Computed values

monoclinic gallium oxide, substitutional fluorine impurity at the oxygen site adjacent to an interstitial hydrogen atom, charge 0, on the O site with 3 Ga at 1.84 to 1.94 Å, atom: O with 3 Ga at 1.84 to 1.87 Å, 2.3 Å from the defect by PBEsol ΔSCF on r2SCAN geometries (remark: such values missed their lab check) → O 1s XPS chemical shift vs. the equivalent site in the defect-free crystal -0.63 eV, O 1s core-level shift with respect to the site-averaged pristine bulk value -0.52 eV
a-In–Ga–Zn–O with cation ratio In:Ga:Zn = 1:2:1, O atom (neighbours Ga at 1.85 Å (which has 3 O), In at 2.10 Å (5 O), In at 2.22 Å (6 O); 2.73 Å from the defect) at an O vacancy holding one H (charge +1; as H on metal; the missing O was bonded to 1 In, 1 Ga and 1 Zn; nearest metals Ga at 1.7 Å, Zn at 1.9 Å, In at 2.9 Å, Zn at 3.5 Å and Ga at 3.5 Å) by r2SCAN ΔSCF (remark: not checked against measurements; a learned potential made the glass; includes a lasting rearrangement of the glass; without the cell's charged background, about 0.2 eV higher per unit of positive charge) → O 1s core-level binding energy shift relative to the O average in the defect-free film 0.02 eV
Ru(0001), with a full layer of H in fcc hollows, O atom (in HO2; bonded to O, and to 2 Ru of the surface) of reacted O2 (turned into HO2 (with H from the slab, on Ru)), coverage 0.99 per nm² by PBEsol ΔSCF on r2SCAN+rVV10 geometries (remark: not checked against measurements; other products may be lower) → O 1s CLS relative to O coordinated to 2 H in an isolated H2O molecule, with the pre-adsorption surface work function added -3.35 eV
a-In–Ga–Zn–O with cation ratio In:Ga:Zn = 2:1:3, O atom (neighbours Zn at 1.94 Å (which has 4 O), In at 2.04 Å (5 O), In at 2.05 Å (5 O); 3.08 Å from the defect) at an O vacancy (charge 0; the missing O was bonded to 2 In and 1 Zn; nearest metals Zn at 1.7 Å, In at 1.9 Å, In at 2.1 Å, In at 3.3 Å and Zn at 3.5 Å) by LAK ΔSCF on r2SCAN geometries (remark: not checked against measurements; a learned potential made the glass; it may ionize in a larger cell) → O 1s core-level binding energy shift relative to the O average in the defect-free film -1.11 eV
amorphous SiO2 with 4.1 OH groups/nm², O atom (in C7H9O2Si; bonded to H and Si; accepting an H bond from O) of the adsorbed product of the step O-SiPh(OMe)2* + H2O → O-SiPh(OH)(OMe)* + MeOH (earlier: SiPh(OMe)3 binds at O-H and loses OMe as MeOH), adsorbate coverage of 0.69 per nm² by PBEsol ΔSCF on r2SCAN+rVV10 geometries (remark: not checked against measurements; one small patch, and a learned potential made the glass; the surface is metastable, as it has a lower form; the product may have lower forms) → O 1s XPS peak shift in binding energy, referenced to O with 2 bonded H neighbours in H2O vapour -0.85 eV
all-amorphous HfO2-on-SiO2 stack, O atom (bonded to 3 Hf at 2.05 to 2.29 Å; 2.8 Å from the defect's centre; 1.7 Å into the amorphous HfO2 from the interface) at Ti on Hf's site (charge -3; spin moment 1 μB; at the interface) in a stack by PBEsol ΔSCF on HSE06 geometries (remark: atoms' shifts narrowly missed their lab check; one small model of the interface; the mean of any spin-split line; includes a wider rearrangement of the stack; atoms move off their sites) → ΔEB(O 1s) referenced to the average line position inside the a-HfO2 layer without the defect -0.96 eV
HfO2/SiO2/(001) Si heterostructure, O atom (bonded to 2 Si at 1.64 to 1.66 Å with an angle of 140°; 5.8 Å from the defect's centre; 1.0 Å into the amorphous SiO2 from the Si/SiO2 interface at the channel's upper face) at interstitial H (charge +1; 0.9 Å into the Si from the Si/SiO2 interface at the channel's upper face) in a stack by PBEsol ΔSCF on HSE06 geometries (remark: atoms' shifts narrowly missed their lab check; one small model of the interface) → defect-induced shift in the O 1s binding energy of the same atom 0.13 eV, contribution of initial-state effects to the oxygen 1s XPS shift compared with the same atom without the defect 0.23 eV, final-state term of ΔEB(O 1s) relative to the same atom in the defect-free model -0.10 eV
monoclinic HfO2(010) between TiN(001) electrodes with 3.7 more O per nm², added O atom (bonded to 2 Hf at 2.03 to 2.17 Å and 2 Ti at 2.07 to 2.51 Å; 2.0 Å into the monoclinic HfO2(010) from the electrode's outer plane) at interstitial O (2.0 Å into the monoclinic HfO2(010) from the electrode's outer plane) in a stack by PBEsol ΔSCF on r2SCAN geometries (remark: atoms' shifts narrowly missed their lab check; one small model of the interface; includes a wider rearrangement of the stack; the shift's zero is unsure by a few tenths of an eV) → O 1s core-level shift relative to the mean binding energy 3 to 5.5 Å from the metal in defect-free monoclinic HfO2(010) -0.63 eV, initial-state binding-energy shift ΔE_init of O 1s w.r.t. the site average in pristine m-HfO2(010) at a distance of 3 to 5.5 Å from the metal -0.10 eV, core-hole screening contribution to the O 1s BE shift, referenced to the average over sites 3–5.5 Å from the metal in defect-free m-HfO2(010) -0.53 eV
SiO2 on 4H-SiC(11-20), O atom (bonded to 2 Si at 1.63 to 1.64 Å with an angle of 138°; 2.7 Å from the defect's centre; 3.7 Å into the amorphous SiO2 from the interface) at interstitial C (charge 0; 4.7 Å into the amorphous SiO2 from the interface) in a stack by HSE06 ΔSCF (remark: atoms' shifts narrowly missed their lab check; one small model of the interface) → ΔEB(O 1s) referenced to the average line position inside the a-SiO2 layer without the defect -0.06 eV
hydroxylated monoclinic ZrO2(-111), with 4.5 bridging OH per nm², O atom (in C6H17N2OZr; bonded to H and Zr, and to Zr of the surface) of the adsorbed product of the step O-Zr(NEtMe)3* + H2O → O-Zr(NEtMe)2(OH)* + HNEtMe (earlier: Zr(NEtMe)4 binds at O-H and loses NEtMe as HNEtMe), coverage 0.75 per nm² by PBEsol ΔSCF on r2SCAN+rVV10 geometries (remark: not checked against measurements; the product may have lower forms) → O 1s XPS peak shift in binding energy, referenced to O with 2 bonded H neighbours in H2O vapour -3.36 eV
corundum (alumina), substitutional silicon impurity at the aluminum site adjacent to an interstitial hydrogen atom, charge 0, atom: O with 1 Si at 1.75 Å and 3 Al at 1.91 to 2.05 Å, 1.8 Å from the defect by r2SCAN ΔSCF (remark: such values missed their lab check) → O 1s XPS chemical shift relative to the defect-free host 0.89 eV, initial-state O 1s binding-energy shift with respect to the pristine crystal 0.93 eV, core-hole screening component of the oxygen 1s XPS chemical shift vs. the defect-free crystal -0.04 eV
amorphous-phase In2O3, O atom (neighbours In at 2.11 Å (which has 5 O), In at 2.26 Å (5 O), In at 2.26 Å (5 O), In at 2.62 Å (6 O); 2.75 Å from the defect) at an O vacancy (charge 0; the missing O was bonded to 3 In; nearest metals In at 1.5 Å, In at 2.0 Å, In at 2.3 Å, In at 3.4 Å and In at 3.6 Å) by LAK ΔSCF on r2SCAN geometries (remark: not checked against measurements; a learned potential made the glass; it may ionize in a larger cell) → O 1s core-level binding energy shift relative to the O average in the defect-free film -0.06 eV